First-principles data

Calculations on Mg3CaO4 (No. 65) with B3LYP yield a calculated smallest direct gap of 6.272 eV. With WC, we obtain for ordered AlP0.5As0.5 (No. 31) a calculated smallest direct gap of 1.293 eV. With DD-RSH-CAM, we obtain for Sr2NH (No. 160) a calculated smallest direct gap of 3.309 eV. With DFT-PBEsol, we obtain for Rb4Br2IClF4 (No. 38) (with the lattice vectors of Cs4Br2IClF4) a calculated smallest direct gap of 2.357 eV.